- gas-phase dissociative ionization e⁻ + Si(OH)3(OEt) → Si(OH)2(OEt) + OH⁺ + 2 e⁻: r2SCAN-D4//ωB97X-D3(BJ) (remark: not checked against measurements) 0 K thermochemical threshold energy 18.61 eV
- gas-phase dissociative ionization e⁻ + Ru(CO)4(NMe3) → Ru(CO)3(NMe3) + CO⁺ + 2 e⁻: r2SCAN-D4//ωB97X-D3(BJ) (remark: not checked against measurements) 0 K thermochemical threshold energy 15.18 eV
- the gas-phase dissociative ionization e⁻ + TiCl2(NMe2)2 → TiCl2(NMe2) + NMe2⁺ + 2 e⁻: B2GP-PLYP-D3(BJ)//ωB97X-D3(BJ) (remark: not checked against measurements; a ground state's spin is unsure; the ion is taken intact, though it has a lower isomer) 0 K thermochemical threshold energy 12.24 eV
- dissociative electron ionisation of an isolated GeH2(GeH3) molecule into GeH(GeH3)⁺, atomic hydrogen and 2 outgoing electrons: r2SCAN-D4//ωB97X-D3(BJ) (remark: not checked against measurements) 0 K thermochemical threshold energy 10.78 eV
- gas-phase dissociative electron attachment e⁻ + YMe2(OH) → YMe2⁻ + OH: ωB97M-V//ωB97X-D3(BJ) (remark: not checked against measurements) 0 K thermochemical threshold energy 4.60 eV
- the gas-phase ion-pair formation e⁻ + AsFBr2 → AsBr2⁺ + F⁻ + e⁻: B2GP-PLYP-D3(BJ)//ωB97X-D3(BJ) (remark: not checked against measurements) 0 K thermochemical threshold energy 9.37 eV
- the gas-phase dissociative ionization e⁻ + Ca(allyl) → Ca + allyl⁺ + 2 e⁻: ωB97M-V//ωB97X-D3(BJ) (remark: not checked against measurements) 0 K thermochemical threshold energy 9.43 eV
- gas-phase ion-pair formation e⁻ + Si(iPr)3 → Si(iPr)2⁻ + iPr⁺ + e⁻: ωB97M-V//ωB97X-D3(BJ) (remark: not checked against measurements) 0 K thermochemical threshold energy 8.89 eV
- the gas-phase dissociative electron attachment e⁻ + TiCl3(OiPr) → TiCl2(OiPr) + Cl⁻: ωB97M-V//ωB97X-D3(BJ) (remark: not checked against measurements) 0 K thermochemical threshold energy 0.23 eV
- gas-phase dissociative electron attachment e⁻ + SnMe2Cl2 → SnMeCl2 + CH3⁻: r2SCAN-D4//ωB97X-D3(BJ) (remark: not checked against measurements) 0 K thermochemical threshold energy 2.73 eV
- gas-phase dissociative electron attachment e⁻ + MoOCl(NEt2) → MoCl(NEt2)⁻ + O: r2SCAN-D4//ωB97X-D3(BJ) (remark: not checked against measurements; a ground state's spin is unsure) 0 K thermochemical threshold energy 5.62 eV
- the gas-phase dissociative electron attachment e⁻ + SnMe3(CH2tBu) → SnMe3⁻ + CH2tBu: r2SCAN-D4//ωB97X-D3(BJ) (remark: not checked against measurements) 0 K thermochemical threshold energy 1.06 eV
- the gas-phase dissociative ionization e⁻ + GeCl2(NEt2) → GeCl(NEt2) + Cl⁺ + 2 e⁻: B2GP-PLYP-D3(BJ)//ωB97X-D3(BJ) (remark: not checked against measurements) 0 K thermochemical threshold energy 14.84 eV
- reaction Ga(SiH3)(g) + e⁻ → Ga⁺(g) + SiH3⁻(g) + e⁻: ωB97M-V//ωB97X-D3(BJ) (remark: not checked against measurements) 0 K thermochemical threshold energy 6.73 eV
- gas-phase DEA reaction SeCl3 + e⁻ → SeCl2 + Cl⁻: CCSD(T)//ωB97X-D3(BJ) (remark: not checked against measurements) 0 K thermochemical threshold energy -2.57 eV
- gas-phase ion-pair formation e⁻ + Nb(NMe2)2 → Nb(NMe2)⁺ + NMe2⁻ + e⁻: PBE0-D3(BJ)//ωB97X-D3(BJ) (remark: not checked against measurements) 0 K thermochemical threshold energy 9.10 eV
- gas-phase ion-pair formation e⁻ + Sb2 → Sb⁺ + Sb⁻ + e⁻, parent molecule: diantimony: r2SCAN-D4//ωB97X-D3(BJ) (remark: not checked against measurements; an atom's spin-orbit lowering may be too small) 0 K thermochemical threshold energy 10.52 eV
- the gas-phase dissociative electron attachment e⁻ + W(vinyl)F5 → WF5 + C2H3⁻: r2SCAN-D4//ωB97X-D3(BJ) (remark: not checked against measurements) 0 K thermochemical threshold energy 2.09 eV
- H⁻ + IrHCl2⁺ ion-pair channel of gas-phase IrH2Cl2 under electron impact: ωB97M-V//ωB97X-D3(BJ) (remark: not checked against measurements) 0 K thermochemical threshold energy 11.70 eV
- gas-phase dissociative electron attachment e⁻ + GaMe2(hfac) → GaMe(hfac) + CH3⁻, hfac: hexafluoroacetylacetonato: PBE0-D3(BJ)//ωB97X-D3(BJ) (remark: not checked against measurements) 0 K thermochemical threshold energy 2.93 eV
- gas-phase dissociative ionization e⁻ + GeH3(iBu) → GeH3⁺ + iBu + 2 e⁻: r2SCAN-D4//ωB97X-D3(BJ) (remark: not checked against measurements) 0 K thermochemical threshold energy 11.08 eV
- dissociative electron attachment to gas-phase AsO2Br yielding AsO2⁻ + Br: ωB97M-V//ωB97X-D3(BJ) (remark: not checked against measurements) 0 K thermochemical threshold energy -1.58 eV
- GaCl2⁻ formation from gaseous GaCl2(OH2) by electron-induced dipolar dissociation with loss of H2O⁺: ωB97M-V//ωB97X-D3(BJ) (remark: not checked against measurements) 0 K thermochemical threshold energy 9.96 eV
- PtBr2⁺ + CO + 2e⁻ channel in electron ionization of gas-phase PtBr2(CO): ωB97M-V//ωB97X-D3(BJ) (remark: not checked against measurements; a ground state's spin is unsure) 0 K thermochemical threshold energy 11.64 eV